[r2SCAN ΔSCF on r2SCAN+rVV10 geometries] clean (10-10)-oriented GaN surface, surface Ga atom (bonded to 3 N, and to O of the adsorbate; level with the adsorbate-free surface's top heavy atom) beside intact adsorbed acetic acid, adsorbed at a surface density of 1.01 × 10¹⁴ per cm² (remark: its lab check passed, but had no case like this; at best metastable, as a reacted form is lower): core-level Ga 2p3/2 binding-energy shift (relative to the substrate's own line) = 0.34 eV, initial-state part of the Ga 2p3/2 shift (relative to the substrate's own line) = 0.01 eV, final-state (screening) part of the Ga 2p3/2 shift (relative to the substrate's own line) = 0.33 eV
[optB88-vdW//rev-vdW-DF2] F* + NH₃* → HF* + NH₂* on Al-terminated Al₃Ti(110) (remark: the same calculation in rev-vdW-DF2 missed its lab check; a lower minimum lies just before the saddle): activation barrier from the separately adsorbed reactants = 1.47 eV
[r2SCAN with half a core hole] amorphous In-Ga-Zn-O (In:Ga:Zn = 3:1:2), O atom (neighbours Ga at 1.83 Å (which has 5 O), Zn at 1.90 Å (4 O), In at 2.12 Å (6 O)), no defects, quench #4, broadening = 1 eV, energy calibrated to expt. ZnO peak (remark: such values missed their lab check; a learned potential made the glass): onset of the O K-edge absorption (where the cross-section reaches 0.25 Mb) = 532.10 eV, centroid of the O K-edge absorption (over 528 to 548 eV) = 539.11 eV, peak energy of the O K-edge absorption (1st of 3 peaks) = 534.3 eV, peak energy of the O K-edge absorption (2nd of 3 peaks) = 539.4 eV, peak energy of the O K-edge absorption (3rd of 3 peaks) = 543.5 eV
[r2SCAN ΔSCF on r2SCAN+rVV10 geometries] (101) face of alpha-cristobalite (SiO₂) bearing 4.9 NH₂ groups per square nanometer, surface N atom (bonded to H and Si, and to Hf of the adsorbate; 0.4 Å below the adsorbate-free surface's top heavy atom) beside the adsorbed product of the step N-H* + HfCl4 → N-HfCl3* + HCl, adsorbed at a surface density of 0.61 × 10¹⁴ per cm² (remark: its lab check passed, but had no case like this; one of several forms of this termination; the surface is metastable, as it has a lower form; the product may have lower forms): core-level N 1s binding energy (from the vacuum level of the adsorbate-free surface, calibrated to one measured line) = 401.43 eV
[rev-vdW-DF2] SiH2Cl2 adsorbed on Si-terminated C54-TiSi2(111) precovered with 10.3 Cl per nm², 1.36 nm² cell (remark: the surface itself rearranges; the layer rearranges into a lower form than its reference; an adsorbed state may be short-lived; the layer has a lower arrangement that the search missed; may include a further rebuilding of the surface): longest Cl-Si bond length within the adsorbate = 2.06 Å, Si-H bond length within the adsorbate = 1.48 Å
[transition-state theory on optB88-vdW//r2SCAN+rVV10] Cu2O(100) with 5.6 bridging OH per nm² (a model of copper's native oxide), reaction C2H3O2* + H2 → AcOH + H* at a full inhibitor layer of acetic acid (bound by AcOH + OH* → C2H3O2* + H2O; 5.6 per nm²), 1.43 nm² cell, gas at 10 Pa (remark: r2SCAN+rVV10 missed its lab check on layers' densities and losses; a lower path may exist; the reference surface relaxed to a lower form): Arrhenius activation energy of the reaction from the adsorbed state (250 °C) = 0.89 eV, log10 of the rate constant of the reaction from the adsorbed state in s⁻¹ (250 °C) = 1.7, log10 of the reverse rate constant in s⁻¹ (250 °C) = 12.5, log10 of the reaction probability per collision (250 °C) = -11.5
[ωB97M-V//r2SCAN+rVV10] otherwise H-covered 4H-SiC(11-20), reaction NH3(g) → NH2* + H* (dissociative adsorption; NH2 goes to the Si atom and H to the C atom) at two bonded surface atoms (bare Si and bare C), 1.07 nm² cell (remark: r2SCAN+rVV10 missed its lab check on barriers): activation barrier (from the adsorbed state) = 0.64 eV, transition-state energy (relative to the separated reactants) = -0.95 eV, reverse barrier = 2.62 eV
[scalar-relativistic r2SCAN] an isolated pair of neutral He and Cl atoms, lowest electronic state found, spin-unrestricted: net number of unpaired spins (1.2 Å apart) = 1, net number of unpaired spins (1.3 Å apart) = 1, net number of unpaired spins (1.4 Å apart) = 1, net number of unpaired spins (1.5 Å apart) = 1, net number of unpaired spins (1.6 Å apart) = 1, net number of unpaired spins (1.8 Å apart) = 1
[r2SCAN + SOC + Boltzmann transport] LaCu2 (P6/mmm) (remark: the same calculation in r2SCAN missed its lab check): phonon-limited resistivity at 373 K (along a) = 21.3 μΩ cm, phonon-limited resistivity at 373 K (along c) = 35.6 μΩ cm, phonon-limited resistivity at 373 K (averaged over directions) = 24.6 μΩ cm
[RPBE on rescaled rev-vdW-DF2 geometries] Sb in place of one Si atom 0.6 Å below the Ni-terminated δ-Ni2Si(100) surface, axes b < a < c, Sb relaxes off the site (remark: the same calculation in rev-vdW-DF2 missed its lab check on pure metals): segregation energy (from the like site 3.5 Å deep, negative if this site is favored) = -1.84 eV
[PBEsol] wurtzite Al₀.₆₇Sc₀.₃₃N containing 2.08 at.% lanthanum relative to total cations, zero stress, one Al₃₁Sc₁₆LaN₄₈ special quasirandom structure (SQS): static permittivity perpendicular to c (at fixed strain) = 10.48, static permittivity along c (at fixed strain) = 14.56
[transition-state theory on optB88-vdW//r2SCAN+rVV10] bare Mo(110), reaction [C4H4N]* + Mo(CO)6 → [C4H4N]Mo(CO)5* + CO at a full inhibitor layer of pyrrole (bound by pyrrole → C4H4N* + ½ H2; 4.6 per nm²), 1.54 nm² cell, gas at 10 Pa (remark: not checked against measurements; with estimated vibrations): Arrhenius activation energy of the reaction from the adsorbed state (250 °C) = 0.86 eV, log10 of the rate constant of the reaction from the adsorbed state in s⁻¹ (250 °C) = 0.6, log10 of the reverse rate constant in s⁻¹ (250 °C) = 8.1, log10 of the reaction probability per collision (250 °C) = -10.1